Ti3SiC2 in P63/mmc, Co on Si's site by PBEsol on r2SCAN geometries (remark: not checked against measurements) => Co impurity formation energy, referenced to bulk Co and bulk Si 1.58 eV
Rh in Fm-3m, #225, P bound to a monovacancy, P coordinated by 12 Rh, vacancy formation energy included, P referenced to gas-phase P2 by RPBE on rescaled r2SCAN geometries (remark: not checked against measurements) => solution energy E_sol excluding zero-point energy -0.86 eV
one excess Bi atom in hydrogenated a-SiCN at 39 at.% H, defect charge -1, E_F at mid-gap, mean over cells (lowest-energy site in each) by r²SCAN (remark: not checked against measurements; the glass is a bond-switching model) => formation energy with μ_Bi = E(bulk Bi) 1.95 eV, E_sol (ref. free Bi atom) -0.33 eV
Si4O5N2 with an amorphous structure, one CO molecule, min.-energy site, 1 cell, d(center–nearest atom) = 2.68 Å in pristine glass, min. contact d(C···O) = 2.64 Å by r2SCAN+rVV10 (remark: not checked against measurements; a learned potential made the glass; for the intact gas, which may also react with the glass) => gas insertion energy E_ins (w.r.t. the free gas, negative for binding) -0.19 eV, ZPE correction to E_sol 0.05 eV
interstitial Zn in a-SiN:H with 20 at.% H, charge state q = 0, lowest-energy site per supercell, averaged over supercells by PBEsol on r2SCAN geometries (remark: not checked against measurements; the glass is a bond-switching model; the guest binds to a flaw of the glass in some cells) => formation energy with μ_Zn = E(bulk Zn) 0.95 eV, E_sol (ref. free Zn atom) -0.64 eV
HfO2 with an amorphous structure, one Ne atom, min.-energy site, 1 cell, d(center–nearest atom) = 1.71 Å in pristine glass, min. contact d(Ne···O) = 2.43 Å by rev-vdW-DF2 on r2SCAN+rVV10 geometries (remark: not checked against measurements; a learned potential made the glass; bonds of the glass change) => gas insertion energy E_ins (w.r.t. the free gas, negative for binding) 1.21 eV
SiO2 with an amorphous structure, one Kr atom, min.-energy site, 1 cell, d(center–nearest atom) = 3.09 Å in pristine glass, min. contact d(Kr···O) = 3.16 Å by r2SCAN on r2SCAN+rVV10 geometries (remark: not checked against measurements; a learned potential made the glass) => gas insertion energy E_ins (w.r.t. the free gas, negative for binding) 0.01 eV
an extra Na atom in fluorosilicate glass (SiOF) with 7% F, charge +1, Fermi level at mid-gap, mean over cells' lowest sites by r2SCAN+rVV10 on r2SCAN geometries (remark: not checked against measurements; the glass is a bond-switching model) => formation energy with μ_Na = E(bulk Na) -2.03 eV, E_sol (ref. free Na atom) -3.17 eV
extra Cu atom in densified amorphous SiO2, defect charge +1, E_F at mid-gap, mean over cells (lowest-energy site in each) by DD-PBE0 on r2SCAN geometries (remark: not checked against measurements; the glass is a bond-switching model) => E_sol (ref. free Cu atom) -2.02 eV
platinum interstitial in amorphous Ti42C17N41, atom relaxed after insertion at the largest voids, unweighted mean over sites by r²SCAN (remark: not checked against measurements; a learned potential made the glass; the glass settled further at some sites) => formation energy with μ_Pt = E(bulk Pt) 0.41 eV
MoP in P-6m2, #187, Cu substitutional on P (Cu_{P}) by RPBE on r2SCAN geometries (remark: not checked against measurements) => Cu impurity formation energy, referenced to bulk Cu and bulk P 2.43 eV
Si32P4O74 supercell representing PSG with Si/P = 8, one CO2 molecule, min.-energy site, 1 cell, d(center–nearest atom) = 2.86 Å in pristine glass, min. contact d(C···O) = 2.83 Å by PBE0-D3(BJ) on r2SCAN+rVV10 geometries (remark: not checked against measurements; the glass is a bond-switching model) => gas insertion energy E_ins (w.r.t. the free gas, negative for binding) -0.38 eV
V in Im-3m, interstitial O, most stable site, O next to 6 V, O taken from O2 gas by r2SCAN+rVV10 on rescaled r2SCAN geometries (remark: the same calculation in r2SCAN missed its lab check on heats of solution; run without spin, though r2SCAN would give the crystal moments) => solution energy E_sol excluding zero-point energy -4.92 eV, solution energy with zero-point vibrational energy (ZPVE) evaluated at the r2SCAN level -4.88 eV
NiAl in Pm-3m, #221, Cu substitutional on Al (Cu_{Al}) by RPBE on r2SCAN geometries (remark: not checked against measurements) => Cu impurity formation energy, referenced to bulk Cu and bulk Al 1.11 eV
Si3N4 with an amorphous structure, one Ar atom, min.-energy site, 1 cell, d(center–nearest atom) = 2.36 Å in pristine glass, min. contact d(Ar···N) = 2.57 Å by r2SCAN on r2SCAN+rVV10 geometries (remark: not checked against measurements; a learned potential made the glass) => gas insertion energy E_ins (w.r.t. the free gas, negative for binding) 1.73 eV
copper interstitial in amorphous ZnSnO3, defect charge +1, E_F at mid-gap, mean over cells (lowest-energy site in each) by HSE06 on r2SCAN geometries (remark: not checked against measurements; a learned potential made the glass) => E_sol (ref. free Cu atom) -3.58 eV